First-principles data

Formula	System	Theory	Remark	Minimum Cl-Ir distance between adsorbate Cl and surface Ir [Å]
Cl2 on clean Ir(111)	coverage 0.98 per nm², reacted: split into 2 × Cl (on Ir), 1 Cl-Cl bond opened	vdW-DF2	-	2.59
AlMe2Cl on clean IrO2(110)	not dissociated, surface concentration 0.83E14 cm-2	rev-vdW-DF2	the thin slab distorts; at best metastable, as a reacted form is lower in r2SCAN+rVV10	2.35